Within TASK, O-deficient site (V_O) with added N close to the a-HfO2/a-InGa3Zn2O8 interface (0.1 Å into the a-HfO2 from interface 2) (remark: one site in one model; a metastable level in HSE06; the defect moves or rebonds away from this site; includes a wider rearrangement of the stack; the same calculation in HSE06 missed its lab check) is found to have a thermodynamic charge-state transition energy (+3/+2) measured from the valence band top of amorphous InGa3Zn2O8 of 1.55 eV.
Ti on Al's site near the interface of amorphous Al2O3 on amorphous InGa3Zn2O8 (0.0 Å into the amorphous InGa3Zn2O8 from interface 1, at a site bonded to 5 O) was studied in HSE (remark: one site in one model; one charge is only metastable; the glass itself may hold the carrier), where its thermodynamic charge-state transition energy (+1/0) measured from the valence band top of amorphous InGa3Zn2O8 equals 3.73 eV, its E_c − E(+1/0), amorphous InGa3Zn2O8 equals -0.87 eV, its thermodynamic charge-state transition energy (+1/0) measured from the valence band top of amorphous Al2O3 equals 3.47 eV and its E_c − E(+1/0), amorphous Al2O3 equals 1.97 eV.